First-principles data

N12 gives monoclinic Cd4Mg2SSe4Te in C2/m (remark: without LO-TO splitting) a highest phonon wavenumber at q = 0 (without LO–TO splitting) of 232 cm-1.
SevenNet-l3i5 (machine-learned potential) predicts that rhombohedral Al7As3N2P2 in R3m (remark: without LO-TO splitting) has a highest phonon wavenumber at q = 0 (without LO–TO splitting) of 633 cm-1.